Calculated properties

Within LAK on r2SCAN geometries, an O atom (bonded to 1 Ga and 2 Zn; 3.61 Å from the defect) at an O vacancy holding one H (charge +1; as H on metal; the missing O was bonded to 1 In and 2 Ga; nearest metals In at 2.0 Å, Ga at 2.7 Å, Ga at 2.9 Å, Zn at 3.2 Å and Zn at 3.3 Å) in low-density amorphous structure of InGaZnO₄ at 4.75 grams per cubic centimetre (remark: such values missed their lab check; a learned potential made the glass; includes a lasting rearrangement of the glass) is found to have an oxygen-17 quadrupolar coupling C_Q of 5.06 MHz.
Within r2SCAN+rVV10, the reaction BuSH → SBu* + H* (by S-H scission, opening one of the surface's Si-O bonds; BuSH = butanethiol) on amorphous SiO₂ functionalized with 4.1 Si-CH₃ groups per square nanometer (1.45 nm² cell) (remark: may include the release of crowding strain; one patch of a glass that a learned potential made; the slab may have a lower form) is found to have a newly formed H-O bond length in the product of 0.97 Å and a newly formed S-Si bond length in the product of 2.11 Å.